The etch step *HfF3 + HF(g) → *HfF3-F + H (on 1 O) (HF splitting its H-F bond; once the site has reacted with 3 HF) on amorphous HfO₂ at zero adsorbate coverage (surface unit cell of 1.19 nm²) was studied in r²SCAN+rVV10 (remark: not checked against measurements; one patch of a glass that a learned potential made; other bonds change too; the product isn't quite the equation's), where its energy change from the separated reactants to the product equals -0.63 eV. Within optB88-vdW//rev-vdW-DF2, the reaction cyclo[CH(SiI)CHCHCHCH]* → cyclo[CH(Si)CHCHCHCH]* + I* on Si-terminated TaSi2(10-12) (remark: not checked against measurements; the surface itself rearranges) is found to have a surface reaction energy ΔE, each adsorbate in its own cell of -0.67 eV. a neutral Zn atom interacting with a neutral Xe atom in vacuum (lowest-energy spin-unrestricted solution found) was studied in scalar-relativistic ωB97M-V (remark: unlike r2SCAN's), where its difference between the numbers of majority- and minority-spin electrons at 0.6 Å equals 2 and its difference between the numbers of majority- and minority-spin electrons at 0.7 Å equals 0.00. Within r²SCAN, a complex of Be replacing Ga and O replacing N in wurtzite GaN (charge 0, C3v symmetry, local vibrational mode: the 2nd highest of 4, 2-fold degenerate, in a phonon gap) is found to have a kinetic energy distribution (KED) fraction for the O atom in the defect of 0.70, a largest single-atom fractional contribution to the mode kinetic energy among the 3 Ga neighbors 1.96 Å away from the O of the defect of 0.02, a fraction of the mode's kinetic energy on a Ga atom 1.96 Å from the defect's O atom (2nd largest fraction among 3 such atoms) of 0.02, a squared amplitude of the normalised mass-weighted eigenvector on a Ga atom 1.96 Å from the defect O, 3rd largest of 3 such values of 0.02, a proportion of the vibrational mode's kinetic energy carried by an N neighbour 1.73 Å away from the Be of the defect (greater share of 2 such neighbours) of 0.02 and a mode kinetic energy fraction on N at 1.73 Å from the defect Be atom (lower value of 2 such neighbors) of 0.02. Within r²SCAN+rVV10, the etch step (*Si)2(*SiH)Si(OH) + H2O(g) → (*Si)(*SiH)Si(OH)2 + *SiH (H2O breaking the Si-Si back bond) on H/Si(100)-(2×1) with H-Si-Si-H dimers (1.18 nm² supercell) is found to have a Si-O distance at the transition state (a bond that the reaction forms) of 1.85 Å, a Si-H distance at the transition state (a bond that the reaction forms) of 2.02 Å, a scissile O–H bond length in the transition structure of 1.06 angstrom, a TS bond distance of the Si–Si bond cleaved in the reaction of 3.10 angstrom and a TS imag. freq. (lower limit) of 236 1/cm. Within LDA, anatase TiO₂ co-doped with 1 Dy on Ti and 1 F on O sites per 8 formula units (minimum-energy configuration among those examined, at zero applied stress) (remark: the same calculation in r2SCAN+rVV10 missed its lab check; the anatase cell is probably only metastable; these methods wrongly put other TiO2 phases below rutile) is found to have a ΔE vs. rutile of -61.2 meV per formula unit. Within r²SCAN+rVV10, one Xe atom in amorphous SiN:H network in which H makes up 20% of the atoms (Si₄₄N₆₂H₂₆ cell) (site of lowest insertion energy in one supercell, nearest atom of the unperturbed glass 0.73 Å from its center, tightest contact Xe–H 2.42 Å, thermal motion neglected) (remark: the glass is a bond-switching model; counted from a lower form of the glass) is found to have a Xe Bader charge of 0.04 e, a largest single-atom displacement of the glass network of 3.97 angstrom and a glass strain energy of 0.32 eV. Within CCSD(T)//ωB97X-D3(BJ), the unimolecular decomposition of SiHFClI(g) to SiFClI(g) and H(g) (remark: not checked against measurements) is found to have a BDE at 0 K of 3.89 eV. Within r²SCAN-D4//ωB97X-D3(BJ), the gas-phase dissociative ionization e⁻ + MgCl(OH) → Mg(OH)⁺ + Cl + 2 e⁻ (remark: not checked against measurements) is found to have a 0 K thermochemical limit for the reaction of 12.21 eV. Within r²SCAN + Boltzmann transport with electron-phonon scattering, Li₂CuSn in F4̄3m (remark: this method missed its lab check) is found to have an electron-phonon resistivity ρ_e-ph at T = 295 K of 7.33 μΩ cm and an electron mean free path λ at 295 K, from the ρλ product and the phonon-limited resistivity of 15.2 nm. a rearranged model of NH₂- and NH-bearing amorphous Si₃N₄ with HF adsorbed at an areal density of 5.2 nm⁻² (surface unit cell of 1.16 nm²) was studied in r²SCAN+rVV10 (remark: a rebuilt layer, which a real surface needn't reach; from a provisional projection; one patch of a glass that a learned potential made), where its mean F-Si ICOHP for added fluorine bonded to 1 Si equals -8.40 eV and its avg. F-Si bond order from ICOBI, added F on 1 Si equals 0.61. Within r²SCAN, a Zn atom (bonded to 4 O at 1.93 to 2.01 Å) in low-density amorphous InGaZnO₄ (5.24 g/cm³) (quenched structure 5, no defects) (remark: such values missed their lab check; a learned potential made the glass; the sign means little, as η is near 1) is found to have a ⁶⁷Zn quadrupole coupling constant (C_Q) of 10.5 MHz and a quadrupolar asymmetry parameter η_Q of 0.90. The reaction Hf(NMe2)4 → Hf(NMe2)3* + NMe2* (Hf(NMe2)4 = tetrakis(dimethylamido)hafnium) at a full inhibitor layer of butylphosphonic acid (bound by BuPO3H2 → PC4H10O3* + ½ H2; 5.7 per nm²), less one molecule per cell, on bare Ru(0001) (1.57 nm² cell, gas at 10 Pa) was studied in transition-state theory on rev-vdW-DF2//r²SCAN+rVV10 (remark: not checked against measurements; a surface atom is drawn up, over an unknown barrier; from a constrained structure, not a true saddle; the final products' energy is unknown; the reference layer relaxed to a lower form; with estimated vibrations), where its log10 of net reaction events per site per second at 150 °C, disregarding competing reactions equals -80.8, its log10 of net reaction events per site per second at 250 °C, disregarding competing reactions equals -66.6 and its log10 of net reaction events per site per second at 350 °C, disregarding competing reactions equals -57.0. Within r²SCAN+rVV10, the reaction [C4H10O3P]* + Ru(dmbd)(CO)3 → [C4H10O3P]Ru(dmbd)(CO)2* + CO (Ru(dmbd)(CO)3 = tricarbonyl(2,3-dimethylbutadiene)ruthenium) at a full inhibitor layer of butylphosphonic acid (bound by BuPO3H2 + OH* → PC4H10O3* + H2O; 3.4 per nm²), less one molecule per cell, on amorphous SiO₂ with 4.1 OH/nm² (1.45 nm² surface unit cell) (remark: not checked against measurements; one patch of a glass that a learned potential made; the reference layer relaxed to a lower form; the slab has a lower form) is found to have a ΔE_rxn (separated reactants → adsorbed products) of 0.75 eV and an overall reaction energy, separated reactants to separated products of 0.93 eV. the perovskite modification of SrTiO₃ (coherent (111) epitaxy on LaNiO₃, no misfit relaxation, film symmetry C2/m) was studied in r²SCAN+rVV10 (remark: not checked against measurements), where its effective number of nearest neighbors around Ti equals 6, its largest titanium shift from the ideal position equals 0.00 angstrom and its largest oxygen shift from the ideal position equals 0.19 angstrom. Within B3LYP-D4/C-PCM, the aqueous AlF₂(H₂O)-OAl(OH)₂(H₂O) + H₂O₂ reaction (Al–O cleaved, etchant O–O bond preserved, Al₂O₃ cluster model) (3 additional explicit water molecules, 1 M etchant, pathway in which the metal first binds the incoming group) (remark: this method missed its lab check; the metal has fewer neighbors than in many solids, so may react far more easily than its film; the metal may hold too few waters; ωB97M-V's barriers on metals are below measured ones; forms with a further bridge, which can be much lower, were left out) is found to have a Gibbs free energy at 25 °C of the upper point relative to the lower point (points taken from the ωB97M-V barrier) of 43.8 kJ/mol. HfO₂ with the monoclinic P21/c structure, La acceptors on 18.8% of the cation sublattice, O-site vacancies (4.69%) providing charge compensation (fully relaxed, single Hf₂₆La₆O₆₁ SQS) was studied in HSE (remark: not checked against measurements), where its calculated VBM–CBM gap (counting any defect levels) equals 5.5 eV. An O atom (neighbours Ga at 1.89 Å (which has 4 O), Zn at 1.91 Å (4 O), In at 2.13 Å (5 O); 2.3 Å from the defect) at an O vacancy (charge +2; the missing O was bonded to 1 In, 1 Ga and 1 Zn; nearest metals In at 2.3 Å, Zn at 2.5 Å, Ga at 2.7 Å, In at 3.4 Å and In at 3.5 Å) in amorphous InGaZnO_x (In/Ga/Zn molar ratio 1/1/4) (1 eV smearing, energy calibration from the experimental ZnO peak position) was studied in r²SCAN with half a core hole (remark: such values missed their lab check; a learned potential made the glass), where its E_peak (O K-edge XAS, peak 5 of 5) equals 547.2 eV. Within scalar-relativistic ωB97M-V, a neutral Re atom interacting with a neutral Pt atom in vacuum (lowest electronic state found, head-on collision, vs. center-of-mass energy) (remark: not checked against measurements; lacks spin-orbit coupling, which matters here) is found to have a closest-approach distance at 1 eV of 1.892 angstrom, a closest-approach distance at 3 eV of 1.822 angstrom, a closest-approach distance at 10 eV of 1.661 angstrom, a closest-approach distance at 30 eV of 1.465 angstrom, a closest-approach distance at 100 eV of 1.227 angstrom and a closest-approach distance at 300 eV of 1.003 angstrom. Within PBE0-D3(BJ), gaseous Hf(NMe2)3(dmae) (dmae: 2-dimethylaminoethoxo) is found to have a shortest Hf-N distance, centre to ligand of 2.047 angstrom, a longest Hf–N coordination distance at the Hf center of 2.592 angstrom, a d(Hf-O), centre to ligand of 1.990 angstrom, an intrinsic atomic orbital partial charge on the central hafnium of 1.43 e and a Bader charge of the central Hf atom of 2.52 e. NH₃* + O* → NH₂* + OH* on Mo(110) was studied in r²SCAN+rVV10//rev-vdW-DF2 (remark: not checked against measurements), where its surface reaction energy ΔE, each adsorbate in its own cell equals 0.26 eV. Within GGA-PBEsol, SrTiO₃ in the perovskite structure with 1 Ga and 1 F substituting for Ti and O, respectively, per 4 f.u. (lowest-energy configuration found, zero stress, space group Pm, pseudocubic axes with a ≤ b ≤ c) (remark: not checked against measurements; the cell is polar, so this may be a frozen ferroelectric's response; omits the quantum motion that keeps real SrTiO3 non-polar; includes local shifts around the defects) is found to have an ionic polarisation (point-charge model, formal valences) of 10.7 μC/cm2. An O atom (bonded to 2 In, 1 Ga and 1 Zn; 2.54 Å from the defect) at an O vacancy (charge 0; the missing O was bonded to 3 In and 1 Ga; nearest metals In at 1.4 Å, Ga at 2.1 Å, In at 2.3 Å, In at 2.6 Å and Zn at 3.3 Å) in amorphous InGaZnO_x (In/Ga/Zn molar ratio 3/2/1) was studied in LAK on r²SCAN geometries (remark: such values missed their lab check; a learned potential made the glass; it may ionize in a larger cell), where its ¹⁷O quadrupole coupling C_Q (eQV_zz/h) equals 4.26 MHz. Within r²SCAN, a Zn atom (bonded to 3 O; to 4 O without the defect; 3.23 Å from the defect) at an O vacancy holding two H (charge +2; as one H on metal and a hydroxyl; the missing O was bonded to 2 Ga and 2 Zn; nearest metals Ga at 1.8 Å, Zn at 2.2 Å, Ga at 2.3 Å, Zn at 2.5 Å and Ga at 3.2 Å) in gallium zinc oxide (amorphous, 5 Ga per 1 Zn) (remark: not checked against measurements; a learned potential made the glass; without the cell's charged background, about 0.2 eV higher per unit of positive charge; with the core hole its sign may differ) is found to have a Zn 1s binding energy shift in the initial-state approximation, relative to the Zn mean in the pristine film of 0.78 eV and a ΔE_B(Zn 1s, initial state) with respect to the same site in the defect-free cell of 0.67 eV.